Calculated properties

Formula; Symmetry; Case; Functional; Remark; Result
the second transition state in the aqueous cleavage of the Si-Si bond of SiH(SiH3)2-SiH3 (a cluster model of silicon) by water (helped by F⁻); -; "3 further explicit waters, etchant at 1 mol/L, associative path; at this point: Si-Si breaks"; ωB97M-V/SMD//B3LYP-D4; -; "Si(central)–Si(leaving) Wiberg index 0.30; partial charge on the central Si from IAO population analysis 0.56 e; IAO charge on the leaving Si -0.15 e"
Mo5Si3 (pentamolybdenum trisilicide); I4/mcm; native Si interstitial; PBEsol; not checked against measurements; effective formation energy at 300 °C and exact stoichiometry 4.74 eV
neutral loss of CO on electron ionization of gaseous Ru(CO)2(N2) (products: Ru(CO)(N2)⁺ + CO + 2 e⁻); -; -; CCSD(T)//ωB97X-D3(BJ); "not checked against measurements; a large triples correction"; 0 K thermochemical threshold energy 9.26 eV
alpha-divanadium pentoxide; Pmmn; -; rev-vdW-DF2; has imaginary modes; "ΔE(P21/m − this structure) 0.005 eV per atom; ΔE(Pnma − this structure) 0.003 eV per atom"
GaN(10-10), with one NH2 on each top Ga and one H on each top N; -; reaction N-H* + SiMe3(NMe2) → N-SiMe3* + HNMe2 (first ligand exchange), 0.99 nm² cell; r2SCAN+rVV10; -; "ΔZPE‡ (transition state minus adsorbed state) -0.11 eV; difference in zero-point energy between the transition state and the separated reactants -0.10 eV; zero-point energy correction to the adsorption energy before reaction 0.01 eV; ZPE correction to the reaction energy, separated reactants → separated products 0.03 eV"
CH2C(CH2)O* + O* → CH2C(CH)O* + OH* on Cu(111); -; -; rev-vdW-DF2; this method missed its lab check; E_a relative to separately adsorbed reactants 1.23 eV
aqueous [MoO3(C2H4NO2)2]²⁻; -; "distorted octahedral, singlet, ligand bound by 2 amine N and 1 carboxyl O; ligand, in any protonation state: glycinate"; ωB97M-V/SMD//B3LYP-D4 with no outer waters; -; "Mo charge in Knizia's intrinsic atomic orbital scheme 1.76 e; mean intrinsic atomic orbital charge per glycinate ligand -0.69 e; mean IAO partial charge per oxo oxygen -0.80 e; IAO partial charge of the most positively charged hydrogen atom 0.333 e"
a-InGaZnO4 (cooling rate 3 K/ps); -; "Ga atom (bonded to 4 O; 3.93 Å from the defect) at an O vacancy holding one H (charge -1; as H on metal; the missing O was bonded to 1 In and 2 Ga; nearest metals Ga at 1.6 Å, In at 1.6 Å, Ga at 2.2 Å, In at 3.1 Å and Ga at 3.6 Å)"; LAK on r2SCAN geometries; "such values missed their lab check; a learned potential made the glass; metals trap two of the electrons, and in HSE06 such forms are almost never as stable as charge +1"; ⁷¹Ga C_Q 25.7 MHz
Si3Ge (P-4m2) with C on 12.5% of the Ge sites (1.5×10²¹ cm⁻³); -; ordered alloy, periodic array of neutral dopants, at the undoped r2SCAN lattice, no spin-orbit coupling; TASK on r2SCAN geometries; not checked against measurements; number of free carriers per dopant atom in the host bands 0.00
bare Ru(0001); -; "reaction Hf(NMe2)4 → C8H23HfN4* + H* (by C-H scission; Hf(NMe2)4 = tetrakis(dimethylamido)hafnium) at a full inhibitor layer of 1-hexyne (bound by BuCCH → C6H9* + ½ H2; 6.3 per nm²), less one molecule per cell,, 1.57 nm² cell, gas at 10 Pa"; transition-state theory on r2SCAN+rVV10; "not checked against measurements; from a constrained structure, not a true saddle; the final products' energy is unknown; with estimated vibrations"; "base-10 logarithm of the per-site net rate in s⁻¹ at 150 °C, assuming no competing reactions -43.2; base-10 logarithm of the per-site net rate in s⁻¹ at 250 °C, assuming no competing reactions -36.2; base-10 logarithm of the per-site net rate in s⁻¹ at 350 °C, assuming no competing reactions -31.4"
tetragonal (P42/nmc) ZrO2 with Ag on 6.25% of the cation sites and compensating vacancies on 4.69% of the O sites; -; stress-free, one quasi-random Zr30Ag2O61 cell; r2SCAN; "not checked against measurements; the tetragonal cell is distorted, and is tetragonal only on average"; mean electronic dielectric constant 4.99
NiSi; Pnma; randomly placed interstitial N atoms, 12.0 per 100 lattice sites, atoms at rest, averaged over directions; r2SCAN + Kubo-Greenwood on PBEsol geometries; "not checked against measurements; a cell changed shape, which a film might not allow"; "residual electrical resistivity 200 μΩ cm; residual resistivity per unit defect concentration 17 μΩ cm per % of sites"
near-interfacial V_O in an amorphous Al2O3/In3GaZn2O8 bilayer, both layers amorphous; -; 2.1 Å into the amorphous Al2O3 from interface 2, at a site bonded to 2 Al; TASK; "one site in one model; one charge is only metastable; not converged with the cell's size; a lower structure may be missing; the same calculation in HSE06 missed its lab check"; "thermodynamic charge-state transition energy (+2/+1) measured from the valence band top of amorphous In3GaZn2O8 2.57 eV; thermodynamic charge-state transition energy (+2/0) measured from the valence band top of amorphous In3GaZn2O8 2.20 eV"
RhSi (rhodium monosilicide); Pnma; off-center substitutional O at the Si site; PBEsol; not checked against measurements; "E_f − E_f,min for O sites, Rh-rich limit bounded by zero native defect formation energy 0.00 eV; E_f − E_f,min for O sites, Si-rich limit bounded by zero native defect formation energy 4.17 eV; ΔE_f relative to the most stable O site (midpoint chemical potentials) 1.16 eV"
bimolecular gas-phase abstraction step SiH3 + Nb(CH3)3Cl2 → SiH3Cl + Nb(CH3)3Cl; -; -; ωB97M-V on a saddle from the learned potential OrbMol-v2; "not checked against measurements; DFT didn't confirm this saddle"; doublet transition-state energy without ZPE, relative to the free reactants -62.6 kJ mol⁻¹
gas-phase dissociation ZnMe(GeH3) → Zn(GeH3) + CH3; -; -; B2GP-PLYP-D3(BJ)//ωB97X-D3(BJ); not checked against measurements; bond dissociation energy at 0 K 2.92 eV
gaseous MnBr2; -; name: manganese dibromide; ωB97M-V without VV10//ωB97X-D3(BJ); -; μ_tot 0.00 D
L21 Ni2HfGa; -; r2SCAN structure; PBEsol + Boltzmann transport with a constant mean free path; "the same calculation in r2SCAN missed its lab check; the mean Hall coefficient's sign depends on the scattering that is assumed"; low-field ordinary Hall constant at 295 K (positive if hole-like) 0.002 ×10⁻¹⁰ m³/C
a-InGaZnO (In:Ga:Zn = 1:2:1); -; "O atom (bonded to 1 In, 1 Ga and 1 Zn; 3.33 Å from the defect) at an O vacancy (charge 0; the missing O was bonded to 1 In, 2 Ga and 1 Zn; nearest metals Ga at 1.6 Å, In at 1.7 Å, Ga at 2.1 Å, Zn at 2.5 Å and Zn at 3.6 Å)"; HSE06 on r2SCAN geometries; "such values missed their lab check; a learned potential made the glass"; ¹⁷O quadrupolar coupling constant C_Q 4.83 MHz
gas-phase reaction As(OEt)3 + HF → AsF(OEt)2 + EtOH; -; -; ωB97M-V//PBE0-D3(BJ); "not checked against measurements; the barrier from the reactants' complex may be much higher"; "single-step enthalpy barrier at 298 K from separated reactants 42.5 kJ mol⁻¹; one-step Gibbs activation energy at 298 K and 1 bar with respect to the free reactants 90 kJ mol⁻¹; one-step Gibbs activation energy at 500 K and 1 bar with respect to the free reactants 122 kJ mol⁻¹; one-step Gibbs activation energy at 700 K and 1 bar with respect to the free reactants 154 kJ mol⁻¹"
Al segregated to the coincidence interface between Cu(111) and Ti(0001); -; substituting on the most compressed Cu site, one solute atom per 0.66 nm², matched at 4:3 surface cells, rotated by 30°, Ti strained by -0.6% and -0.6%; r2SCAN; "not checked against measurements; an idealized interface, with no sites tried inside the Ti"; dopant or impurity segregation energy, bulk Cu substitutional site as zero (negative if trapped) 0.00 eV
CH3CHO* on Co(0001); -; -; rev-vdW-DF2; this method missed its lab check on binding energies; "G_ads (harmonic), 10 Pa, 200 °C 0.37 eV; G_ads (harmonic), 10 Pa, 300 °C 0.64 eV; G_ads (harmonic), 10 Pa, 400 °C 0.91 eV"
model native oxide of Mo: a-MoO3, 4.1 OH nm⁻²; -; dichlorobis(cyclopentadienyl)hafnium adsorbed, 1.46 nm² cell, gas at 10 Pa; transition-state theory on r2SCAN+rVV10; "not checked against measurements; one patch of a glass that a learned potential made"; log10 θ_mol,eq (fractional, non-reactive) at 250 °C -5.3
amorphous SiO2 surface with an OH density of 4.1 nm⁻²; -; "reaction [CHO2]* + MoCl5 → Cl* + [CHO2]MoCl4 at a full inhibitor layer of HCOOH (bound by HCOOH + OH* → CHO2* + H2O; 4.1 per nm²), less one molecule per cell,, 1.45 nm² cell"; r2SCAN+rVV10; "not checked against measurements; one patch of a glass that a learned potential made; the slab has a lower form"; reaction energy before product desorption, relative to the separated reactants -0.49 eV
an O vacancy near the interface of amorphous Al2O3 on amorphous InGa3Zn2O8; -; 0.8 Å into the amorphous InGa3Zn2O8 from interface 2, at a site bonded to 1 Al + 2 Ga, Fermi level at the VBM of amorphous InGa3Zn2O8, against O2 molecules; r2SCAN; "one site in one model; not checked against measurements"; ΔE_f, charge state 0 5.19 eV
ZrO2:Sr (Pca2₁, Sr on 6.25% of cation sites, 3.12% of O sites vacant for charge balance), dopants filling adjacent (010) cation planes in turn; -; stress-free, Zr30Sr2O62 cell; r2SCAN+rVV10; -; "V per cation 34.40 Å^3; mean polar displacement of the anions from their fluorite sites 0.273 Å"
porous methylated silica glass (SiCOH) containing two CH3 groups per three Si (modeled by Si27C18O45H54); -; reaction Si-CH3 + NH3 → Si-NH2 + CH4 of one molecule with one Si-CH3 bond, at one 1.83 Å bond picked as typical, with the attacked Si bonded to 3 O and 1 C, and the leaving C to 3 H and 1 Si at angles of 110°, 110° and 112° to the bond, in the product; r2SCAN+rVV10; the glass is a bond-switching model; distance between the attacked Si and the N of the molecule 1.69 Å
InAl7N8; Cm; La on Al's site, an ordered alloy, on the 2a site with 4 N neighbours at a mean 1.91 Å; DD-RSH-CAM; a charge may not be stable; full width at half maximum of the emission band at room temperature for electron capture at charge +1 0.57 eV
SiBrCl2 adsorbed on Si-terminated tetragonal WSi2(112); -; -; optB88-vdW//rev-vdW-DF2; "the same calculation in rev-vdW-DF2 missed its lab check; some starts fell apart, so it may be short-lived"; formation energy relative to HCl(g), SiH4(g), HBr(g) and H2(g) -3.72 eV
surface reaction cyclo[C(CH2)CHCHCHCH](ads) → cyclo[C(CH2)CCHCHCH](ads) + H(ads) on Pt(111); -; -; RPBE//rev-vdW-DF2; not checked against measurements; Δ_rE for separately adsorbed species 0.94 eV
Si32P4O74 model of phosphosilicate glass with one phosphorus atom per eight silicon atoms; -; one N2 molecule, at one cell's bottleneck, in a ring of 11 Si, 1 P and 12 O atoms, centred 2.09 Å from the nearest atom of the undisturbed glass, closest contact N to O 2.52 Å; r2SCAN on r2SCAN+rVV10 geometries; "not checked against measurements; the glass is a bond-switching model"; "permeation barrier (highest point on the lowest-barrier path through the glass, relative to the free gas) 1.06 eV; diffusion barrier (highest point on the lowest-barrier path through the glass, relative to the lowest-energy site) 1.13 eV"
Cu2O; Pn-3m; Ba on Cu's site; HSE06; "a further charge may be stable; this method missed its lab check"; "highest stable charge state 1 e; lowest stable charge state 0.00 e"